First-principles data

formula; space group; case; theory; remark; result
surface reaction [Co(CH3C(O)CHC(CH2)O)(acac)]_ad → [Co(acac)]_ad + [CH3C(O)CHC(CH2)O]_ad on the (0001) facet of Co; -; acac: acetylacetonate; optB88-vdW//rev-vdW-DF2; this method puts whole depositions too far uphill; reaction energy (each species adsorbed separately) 0.57 eV
β-N4Si3; -; complex formed by interstitial O and O replacing N (O(i)–O(N)), lowest-energy configuration for each charge state; r²SCAN; not checked against measurements; "relaxation volume (charge -3, Fermi level at the valence band top) 5.7 Å³; relaxation volume (charge -3, Fermi level at the conduction band bottom) -1.2 Å³; slope of the formation energy with tensile biaxial strain in the (001) plane (charge -3, Fermi level at the valence band top) -198 meV/%; slope of the formation energy with tensile strain under uniaxial stress along [100] (charge -3, Fermi level at the valence band top, minimum over orientations) -137 meV/%; slope of the formation energy with tensile strain under uniaxial stress along [100] (charge -3, Fermi level at the valence band top, maximum over orientations) 59 meV/%"
alpha-GaN; -; interstitial Fe (Fe(i)), charge +1, spin 3/2, about C3v symmetry, nucleus: N with 4 Ga at 1.95 to 2.00 Å, 2.47 Å from the atom with the most spin, mean of 3 alike; r²SCAN on HSE06 geometries; -; "quadrupole coupling eQVzz/h of ¹⁴N -0.34 MHz; net spin on the atom (in its Voronoi cell) 0.032 electrons"
the gas-phase addition RuOF4 + H2O → Ru(OH)2F4; -; -; r²SCAN-D4//ωB97X-D3(BJ); "not checked against measurements; spin-contaminated"; activation enthalpy at 298 K (from separated reactants, triplet path) 73.5 kJ/mol
the reaction RuO4* → RuO3* + O* on Ru(0001) precovered with 5.9 NH per nm²; -; 1.02 nm² cell; RPBE//rev-vdW-DF2; an adsorbed state may be short-lived; activation barrier from the adsorbed reactant 0.03 eV
amorphous Al2O3 on amorphous InGa3Zn2O8; -; "Zn atom (bonded to 3 O at 1.87 to 1.98 Å; 3.3 Å into the amorphous InGa3Zn2O8 from the interface) in a stack"; r²SCAN ΔSCF on HSE06 geometries; "atoms' shifts narrowly missed their lab check; one small model of the interface"; core-level Zn 2p binding-energy shift (relative to the mean line inside the amorphous InGa3Zn2O8) 0.03 eV
p(2×2) asymmetric-dimer reconstruction of clean Si(100); -; "C atom (in C3H9Si; bonded to 3 H and Si; one of 3 alike) of the adsorbed product of the step SiMe3(NMe2) → SiMe3* + NMe2*, adsorbate coverage of 0.85 per nm²"; r²SCAN ΔSCF on r²SCAN+rVV10 geometries; "not checked against measurements; the product may have lower forms"; "core-level C 1s binding-energy shift (relative to C bonded to 3 H and Si in gaseous SiMe3(NMe2)) -0.46 eV; initial-state part of the C 1s shift (relative to C bonded to 3 H and Si in gaseous SiMe3(NMe2)) 1.08 eV; final-state (screening) part of the C 1s shift (relative to C bonded to 3 H and Si in gaseous SiMe3(NMe2)) -1.54 eV"
gas-phase reaction GeI3 → GeI2 + I; -; -; a collision-limit estimate on r²SCAN-D4//PBE0-D3(BJ); not checked against measurements; "log10 of an upper bound on the high-pressure rate constant in s⁻¹ (200 °C) 3.3; log10 of an upper bound on the high-pressure rate constant in s⁻¹ (300 °C) 5.6; log10 of an upper bound on the high-pressure rate constant in s⁻¹ (400 °C) 7.2"
non-crystalline InGaZnO4 formed by cooling at 270 kelvin per picosecond; -; "O atom (bonded to 1 In and 2 Ga; 1.62 Å from the defect) at interstitial H (charge -1; as a hydroxyl; nearest metals Zn at 2.5 Å, Ga at 2.6 Å, Zn at 2.6 Å, Ga at 2.8 Å and In at 2.8 Å)"; HSE06 on r²SCAN geometries; "such values missed their lab check; a learned potential made the glass; it may ionize in a larger cell; metals trap two of the electrons, and in HSE06 such forms are almost never as stable as charge +1"; quadrupole coupling C_Q of ¹⁷O 3.85 MHz
AuGeNa; Imm2; structure optimized with r2SCAN, axes chosen so that c > b > a; GGA-PBEsol; -; mean Fermi velocity 8.01 ×10⁵ m/s
a-In-Zn-O (cation ratio In:Zn = 2:1); -; "Zn atom (bonded to 4 O; 3.66 Å from the defect) at an O vacancy (charge +2; the missing O was bonded to 3 In; nearest metals In at 2.1 Å, In at 2.6 Å, In at 3.4 Å, In at 3.5 Å and In at 3.5 Å)"; HSE06 on r²SCAN geometries; "such values missed their lab check; a learned potential made the glass"; quadrupole coupling C_Q of ⁶⁷Zn -21.5 MHz
wz-Ga0.75Sc0.25N with O impurities on 6.25% of anion lattice sites, compensated by vacancies on 2.08% of cation lattice sites; -; unstressed, disorder represented by a single Ga35Sc12N45O3 quasirandom cell; HSE; not checked against measurements; longitudinal sound speed along c at open circuit 7.24 km/s